DFT results

We ran DFT-HSE06 on a (010)-oriented surface of monoclinic AlGa3SeTe5 (Cm) (4.1 Å thick layer) and found that its nearest-neighbor distance averaged over all atoms is 2.492 Å, its z_max − z_min of the slab's atomic positions is 4.129 Å and its shortest interatomic distance is 2.330 Å.